Computed values

Ga4Al3NP6 (R3m) by MACE-MPA-0 (machine-learned potential) → lowest zone-center optical phonon frequency (negative if imaginary) 43.80 1/cm
Ag2UF6 (P-62m) by DFT (r2SCAN) (remark: doubtful) → lowest zone-center optical phonon frequency (negative if imaginary) 31.14 1/cm
Li2CdSi (Fm-3m) by DFT (LDA) → lowest zone-center optical phonon frequency (negative if imaginary) 142.6 1/cm
Au6Si (P4/mmm) by BEEF-vdW → lowest zone-center optical phonon frequency (negative if imaginary) 45.08 1/cm
Ni2CuAl6 (Immm) by MACE-MPA-0 (machine-learned potential) → lowest zone-center optical phonon frequency (negative if imaginary) 126.4 1/cm
ZrRuCoIn (F-43m) by DFT-PBEsol → lowest zone-center optical phonon frequency (negative if imaginary) 190.9 1/cm
Sc3InS6 (Cmc21) by PET-MAD-S 1.6 (machine-learned potential) → lowest zone-center optical phonon frequency (negative if imaginary) 62.21 1/cm
Co2Cu3 (R-3m) by PET-OMat-S (machine-learned potential) → lowest zone-center optical phonon frequency (negative if imaginary) 68.72 1/cm
CClN (Pmmn), at 1.5 GPa by PET-OMat-S+D3(BJ) (machine-learned potential) → lowest zone-center optical phonon frequency (negative if imaginary) 79.08 1/cm
Sc5HfAg4 (P4/mmm) by DFT-PBEsol → lowest zone-center optical phonon frequency (negative if imaginary) 46.65 1/cm
Mn4Sb2AsP (P-3m1) by DFT-PBEsol → lowest zone-center optical phonon frequency (negative if imaginary) 89.51 1/cm
NiAlSn (I4mm) by SevenNet-0 (machine-learned potential) → lowest zone-center optical phonon frequency (negative if imaginary) 36.41 1/cm
CaSn4Se5 (R-3m) by PET-OMat-S (machine-learned potential) → lowest zone-center optical phonon frequency (negative if imaginary) 11.41 1/cm
CoIr2Zn (P4mm) by DFT-PBEsol → lowest zone-center optical phonon frequency (negative if imaginary) 127.2 1/cm
HfTi2C (Cmmm) by PET-OMat-S (machine-learned potential) → lowest zone-center optical phonon frequency (negative if imaginary) 135.9 1/cm
C7H10O5 (P1), P = 1 GPa by rVV10 → lowest zone-center optical phonon frequency (negative if imaginary) 80.40 1/cm
Mg4SiGe3N8 (P-4) by PET-OMAD-S (machine-learned potential) → lowest zone-center optical phonon frequency (negative if imaginary) 174.2 1/cm
Zr3TiAs4 (P3m1) by PET-OMAD-S (machine-learned potential) → lowest zone-center optical phonon frequency (negative if imaginary) 96.92 1/cm
Ni3Li (Pmm2) by PET-OMat-S (machine-learned potential) → lowest zone-center optical phonon frequency (negative if imaginary) 125.7 1/cm
Co3CuN (Pm-3m) by PET-OMat-S (machine-learned potential) → lowest zone-center optical phonon frequency (negative if imaginary) 141.2 1/cm
BaZrN2 (R-3m) by DFT (r2SCAN) → lowest zone-center optical phonon frequency (negative if imaginary) -97.62 1/cm
SrCoCdGa2 (P4/mmm) by MACE-MPA-0 (machine-learned potential) → lowest zone-center optical phonon frequency (negative if imaginary) 20.04 1/cm
Sc6Bi2SbTe3 (C2/m) by PET-OMat-S (machine-learned potential) → lowest zone-center optical phonon frequency (negative if imaginary) 43.75 1/cm
InB3SbAs3 (P1) by PET-OMat-S (machine-learned potential) → lowest zone-center optical phonon frequency (negative if imaginary) 50.64 1/cm
NaLi2WO4 (I-42m) by PET-OMat-S (machine-learned potential) → lowest zone-center optical phonon frequency (negative if imaginary) 174.3 1/cm
Y3Rh2AuIn3 (P-62m) by PET-OMAD-S (machine-learned potential) → lowest zone-center optical phonon frequency (negative if imaginary) 67.85 1/cm
CoPd2IrGe8 (C2) by PET-OMat-S (machine-learned potential) → lowest zone-center optical phonon frequency (negative if imaginary) 63.99 1/cm
NbTaGe (I4/mmm) by DFT-PBEsol → lowest zone-center optical phonon frequency (negative if imaginary) 92.47 1/cm
NiCuAl4 (C2/m) by PET-OMat-S (machine-learned potential) → lowest zone-center optical phonon frequency (negative if imaginary) 105.4 1/cm
La4BiTe3 (Cmmm) by PET-MAD-S 1.6 (machine-learned potential) → lowest zone-center optical phonon frequency (negative if imaginary) -43.23 1/cm
Co6CdHg2Si3 (Cmmm) by DFT (r2SCAN) → lowest zone-center optical phonon frequency (negative if imaginary) 78.12 1/cm
Co3Ni2 (P4/mmm) by DFT-PBEsol → lowest zone-center optical phonon frequency (negative if imaginary) 76.97 1/cm